Computed values

Q: What does r2SCAN+SOC give for the B_C defect (next to 4 Si) in C5Si2Ta2Ti in P3m1 (1 in 15)?
A: The ΔE_sub is 0.8 eV.

Task: estimate the LAK result for Al2Ba2O9SnSr in P-3m1.
Answer: calculated band gap 0.0 eV

Q: What does HSE03 give for the (11-20) surface of LaScP2 in R-3m (11.9 Å film)?
A: The DOS within ~0.2 eV of E_F is 0.126 states/eV per atom.

Q: What does DFT-PBEsol give for the (010) surface of Ca3Ga2Ge4 in C2/m (8.2 Å film) (remark: doubtful: the cells may differ in a second way, such as a distortion that only some of them made, so their differences needn't come from the stated change)?
A: The DOS within ~0.2 eV of E_F is 0.339 states/eV per atom.

Task: estimate the DFT-r2SCAN result for Pb4Se3Sn4Te5 in Cm.
Answer: lattice parameter along the a axis 15.48 Å, lattice parameter b 8.936 Å and unit-cell parameter c 7.813 Å

Task: estimate the r2SCAN+SOC result for a sheet of CuBi.
Answer: E_vac − E_F 3.8 eV

Task: estimate the r2SCAN+D3(BJ)-ATM result for Pu2Rh9Ta (0001) in P-3m1 (13.6 Å film).
Answer: E_vac − E_F 3.9 eV

Task: estimate the SevenNet-0 (machine-learned potential) result for Pd5V (100) in Cmmm (7.7 Å film).
Answer: surface formation energy 1.4 J m⁻²

Task: estimate the DFT-HSE06 result for Bi2O4Sr in C2/m.
Answer: calculated width of the largest electronic gap close to E_F 3.735 eV and calculated electronic gap between occupied and empty levels 3.735 eV

Task: estimate the DFT-HSE06 result for CsRbNiCl5 in Imm2 (remark: doubtful: it includes the strain energy of another functional's geometry).
Answer: E_mix (ref. Cs2NiCl5 and Rb2NiCl5, both I4mm) 2.955 meV atom⁻¹

Task: estimate the DFT-r2SCAN result for Au3Ag in Cmmm.
Answer: lattice parameter along the a axis 5.849 Å, lattice parameter b 8.268 Å and unit-cell parameter c 2.887 Å

Q: What does rev-vdW-DF2 give for the In_Ga defect in GaSbSn2 in I-42d (1 in 8) (remark: doubtful: it includes the strain energy of another functional's geometry)?
A: The ΔE_sub is 0.3 eV.